Calculated properties

We ran DFT (PBEsol) on the (10-11) PdCu₂Sn₄ surface (R-3m, rhombohedral) (11.0 Å film) and found that its density of states within about 0.2 eV of the Fermi level is 0.422 states/eV per atom. When InGa4P2As3 (I-4m2) is calculated with hybrid DFT (HSE06), the calculated widest gap near the Fermi level is 1.427 eV and the calculated gap between filled and empty levels is 1.427 eV. We ran hybrid DFT (HSE06) on a neutral O vacancy in SrPb2O2Cl2 (C2/m) (28-atom cell) and found that its calculated widest gap near the Fermi level is 1.764 eV and its calculated gap between filled and empty levels is 1.691 eV. When the (100) surface of Au2Ag3Zn6 (C2/m) (18.7 Å film) is calculated with DFT (r2SCAN), the mean distance to the nearest neighbour is 2.620 Å, the distance between the film's outermost nuclei is 16.81 Å and the shortest distance between two atoms is 2.528 Å. When In_Ga in MnRh₂Ga (P4/mmm, tetragonal) (1 in 8) is calculated with r2SCAN+rVV10, the density of states within about 0.4 eV of the Fermi level is 0.477 states/eV per atom, the spin polarisation near the Fermi level is 42.96 %, the net spin moment of the cell is 35.9 μB and the largest spin moment on one atom is 3.978 μB. When the (010) NbV₂C surface (Cmcm, orthorhombic) (4.4 Å film) is calculated with hybrid DFT (HSE06), the density of states within about 0.2 eV of the Fermi level is 0.989 states/eV per atom. When CoPt₂Ni₉ (P-3m1, trigonal) is calculated with DFT (r2SCAN), the density of states within about 0.4 eV of the Fermi level is 0.907 states/eV per atom, the spin polarisation near the Fermi level is -66.27 %, the shear modulus (Hill average) is 102.7 GPa, the Young's modulus (Hill average) is 265.4 GPa, the largest spin moment on one atom is 2.008 μB and the energy of mixing from PtNi3 and CoNi3 in the Pm-3m structure is -2.406 meV/atom. We ran DFT (PBEsol) on the (110) BNbO₄ surface (F-43m, cubic) (13.4 Å film) and found that its calculated band gap is 1.63 eV. When the (010) PdTeSe surface (P2₁/m, monoclinic) (7.8 Å film) is calculated with hybrid DFT (HSE06), the density of states within about 0.2 eV of the Fermi level is 0.428 states/eV per atom. We ran DFT (r2SCAN) on I_Cl in LuWO₄Cl (P-1, triclinic) (1 in 4) (remark: doubtful: it includes the strain energy of another functional's geometry) and found that its substitution energy is 1.28 eV. We ran hybrid DFT (HSE06) on the (11-20) Co₅Cu surface (P-6m2, hexagonal) (4.9 Å film) (remark: doubtful: it includes the strain energy of another functional's geometry) and found that its surface energy is 1.57 J/m2. When Mg2Pd5Ag5 (C2/m) is calculated with DFT (r2SCAN), the density is 9.623 g/cm³, the mean distance to the nearest neighbour is 2.778 Å, the lattice constant a is 11.88 Å, the lattice constant b is 4.065 Å, the lattice constant c is 8.911 Å and the β of the conventional cell is 116.0 °. When neutral Va_F (site 5 of 6) in BaVSnF₆ (P1, triclinic) (27-atom cell, from the pure elements) is calculated with DFT (r2SCAN) (remark: doubtful: it includes the strain energy of another functional's geometry), the formation energy is 5.42 eV. We ran r2SCAN+D3(BJ) on neutral Ta_Sn in TaSn₂Pt₂Se₁₀ (P-3m1, trigonal) (45-atom cell) and found that its mean outward shift of the defect site's first shell of neighbours is -0.112 Å and its largest shift of a host atom is 0.159 Å. When Al_Ge in Ti₂Ge (I4/mcm, tetragonal) (1 in 8) is calculated with PET-OMat-S (machine-learned potential), the substitution energy is 1.02 eV. When Hf_Zr in ZrTiMo₂C₄ (P-1, triclinic) (1 in 4) is calculated with DFT (PBEsol), the density of states within about 0.4 eV of the Fermi level is 0.336 states/eV per atom.